Calculated properties

crystal & space group & system & method & remark & mean transverse strain [%] \\
\hline
Ca4ZnO5 & I4/mmm & -3% uniaxial strain along [001] & GGA-PBE & - & 0.841 \\
Ga2NP & P3m1 & uniaxial [11-20] strain of +0.75% & GGA-PBE & - & -0.191 \\
K2MoCl3Br3 & R3m & uniaxial [0001] strain of -1.5% & GGA-PBE & - & 0.439 \\
Ti3NbCo8 & P-4m2 & +2% uniaxial strain along [110] & GGA-PBEsol & - & -0.603 \\
Ag2InSn & P-6m2 & uniaxial [0001] strain of -1.5% & GGA-PBE & - & 0.719 \\
Hf3Mo2CrN6 & P3m1 & uniaxial [11-20] strain of +1% & GGA-PBEsol & not the ground state & -0.204 \\
InGaSe2 & R3m & +1.5% uniaxial strain along [1-100] & r²SCAN+D3(BJ) & - & -0.405 \\
InGaAlN3 & P3m1 & uniaxial [0001] strain of +1.2% & GGA-PBEsol & - & -0.254 \\
Ti5NbN6 & P-3m1 & uniaxial [1-100] strain of +0.75% & r²SCAN & - & -0.192 \\
Cd6SeSTe4 & P3 & uniaxial [1-100] strain of -1.2% & r²SCAN & - & 0.403 \\
Ag7In3 & P3m1 & uniaxial [0001] strain of +0.8% & GGA-PBE & doubtful: the k-mesh, or the interpolation on it, may be too coarse & -0.232 \\
ordered Zr0.5Ti0.5O2 & I-4m2 & uniaxial [001] strain of -3% & GGA-PBE & - & 0.948 \\
CrFeGa2 & P4/mmm & uniaxial [110] strain of +1.6% & GGA-PBE & - & -0.418 \\
lithium bismuthide (Li3Bi) & P6_3/mmc & uniaxial [0001] strain of -1.6% & GGA-PBE & - & 0.035 \\
β-silicon nitride & - & uniaxial [1-100] strain of -1.2% & GGA-PBEsol & - & 0.337 \\
CdHgSSe & P3m1 & uniaxial [0001] strain of -1.6% & GGA-PBEsol & - & 0.518 \\